Calculated properties

At the r2SCAN level, O-site P in baddeleyite-type hafnium oxide (oxygen site having 3 hafnium neighbours, mean distance 2.08 Å, excess of spin-up over spin-down worth 0 μB at charge +5 and 1 μB at charge +4, charge +4 relaxed to a metastable form) (remark: it has rearranged away from the named sites; one charge is never the lowest (negative U)) shows a generalised configuration coordinate offset ΔQ between the +5 and +4 charge states of 4.72 amu^½ Å and a peak atomic displacement for the +5/+4 charge-state pair of 0.41 Å.